DFT results

With DD-r2SCANH, we obtain for ScAl3N4 in R3m (-0.75% biaxial strain in the (11-20) plane) a computed VBM–CBM gap of 4.84 eV.
With PET-OMAD-S (machine-learned potential), we obtain for C1 Ca1 Sc2 Sn1 in P4/mmm, no. 123 an average volume per atom of 19.8 Å³/atom.
With HSE06 hybrid DFT, we obtain for Fe5 Ni1 Pt4 in P4/mmm, no. 123 (-0.75% [001] uniaxial strain) an average volume per atom of 13.7 Å³/atom.
Calculations on Ga3 Nb2 Ti1 in Cmmm, no. 65 (lattice parameters set to TiV2Ga3 values) with r2SCAN meta-GGA yield an elastic-constant Debye temperature TD of 432.5 K.
With HISS, we obtain for C1 S2 in P42/mnm, no. 136 a computed VBM–CBM gap of 4.10 eV.
With rVV10, we obtain for S6 Sn2 Ta1 in C2/m, no. 12 a lowest optical phonon frequency at Γ (imaginary shown as negative) of 16.87 cm-1.
Calculations on Cd4S2SeTe in Pmm2 with B3LYP (remark: doubtful: it includes the strain energy of another functional's geometry) yield an energy per atom referenced to the P-4m2 atomic arrangement of -2.904 meV atom⁻¹.
With GGA-PBEsol, we obtain for Cd2InSbO6 in R3 (+1.5% uniaxial strain along [0001]) a mh* (harmonic average over directions) of 2.075 mₑ, a strain energy of 1.017 meV atom⁻¹ and a uniaxial normal stress (compression negative) of 1.961 GPa.
With PBEsol+D3(BJ), we obtain for gray As a lowest optical phonon frequency at Γ (imaginary shown as negative) of 154.0 cm-1.
Calculations on C1 Se2 in Pbcn, no. 60 with HSE06+D3 yield an average volume per atom of 33.9 Å³/atom.
With GGA-PBEsol, we obtain for Ni2RhAl4 in R-3m an average volume per atom of 13.4 Å³/atom.
With PET-MAD-S 1.6 (machine-learned potential), we obtain for Bi1 Ga1 La1 Sb1 in C2221, no. 20 an isotropic shear modulus μ (Hill approximation) of 26.35 GPa, a modulus of elasticity (Hill average) of 67.45 GPa, a polycrystalline Poisson's ratio ν (Hill average) of 0.280, a vL (polycrystal) of 3.342 km s⁻¹, a S-wave velocity of the polycrystalline material of 1.847 km s⁻¹ and an elastic-constant Debye temperature TD of 199.4 K.
With HSE06 hybrid DFT, we obtain for C1 Cl6 O1 Tl4 in R3m, no. 160 a computed VBM–CBM gap of 1.81 eV.
Calculations on tetragonal WO3 in P4/ncc, no. 130 (+1.5% uniaxial deformation along [001], cell otherwise fixed) with GGA-PBEsol yield an absorption edge at α = 10 μm⁻¹ of 1.917 eV, an index of refraction n for 589 nm light of 3.043, an index of refraction n for 193 nm light of 1.382 and an absorption index k at 193 nm of 0.974. Experimentally, unstrained WO3 (P21/c) has a refractive index of 2.5 (single crystal, 298 K, mean of principal indices, modified Chaulnes method).
With HSE06 hybrid DFT, we obtain for Au2 Ga1 Mn1 in Fm-3m, no. 225 (lattice parameters set to MnRh2Ga values) a net magnetization of 1.06 μB per atom.
With MS0, we obtain for B2 Nb1 W1 in P1, no. 1 (P1 atomic arrangement with 60% mixed pairs) a computed VBM–CBM gap of 0.00 eV.